According to DFT-HSE06, BeTe4Zn3 [Pmn21] has a computed bandgap energy of 2.63 eV.